Simulation summary

Si migration along the Si⁰-Si³⁺-O path at the Si(111)/SiO₂ interface (model A, entry 1, Si-Si bond length 2.34 Å, Si-O-Si bond angle 117°)
functional: PET-MAD (a learned potential)
E_f (relative to the atom in c-Si): 1.57 eV
site energy difference (final site minus initial site): 2.02 eV

Ge jump along the O-Si⁴⁺-O unit at site 28, with Si-O-Si angles of 143° and 150°, in model A of the Si(110)/SiO₂ interface strained by -0.1%
functional: PET-MAD (a learned potential)
E_f (relative to the atom in c-Si): 3.84 eV
E_mig: 1.53 eV

As hop at the -1.2%-strained Si(110)-SiO₂ interface (model A, entry 29, path Si1+ → Si1+ → O, Si-Si = 2.38 Å, Si-O-Si = 143 deg)
functional: r²SCAN (VASP, on a learned potential's structure)
E_f (relative to the atom in c-Si): 2.53 eV
site energy difference (final site minus initial site): 0.995 eV

Sb migration along the O-Si⁴⁺-O path in amorphous SiO₂ (model C, around site 60, Si-O-Si angles 131° and 129°)
functional: PET-MAD (a learned potential)
E_f (relative to the atom in c-Si): 3.55 eV
site energy difference (final site minus initial site): 0.0342 eV

single P atom hopping along the O-Si⁴⁺-O unit at site 25, with Si-O-Si bond angles of 140° and 166°, in model C of the SiO₂/Si(110) interface
functional: PET-MAD (a learned potential)
E_f (relative to the atom in c-Si): 4.30 eV
site energy difference (final site minus initial site): -1.83 eV